First-principles data

## reaction Ru(acac)2(CO)2* → Ru(CH3C(O)CC(CH3)O)(acac)(CO)2* + H* on Al-terminated RuAl(100) precovered with 2.5 CH3 per nm², 1.61 nm² cell, acac: acetylacetonate
harmonic transition-state theory on rev-vdW-DF2 results
remark: this method missed its lab check on clean surfaces' barriers; the barrier may be far too high, as the path may not begin at the reactant's lowest pose; any barrier to entering the layer is left out; may be too fast, as any rise to the separated fragments isn't counted
log10 of the reactive uptake coefficient at 300 °C, excluding site blocking by the layer: 0.0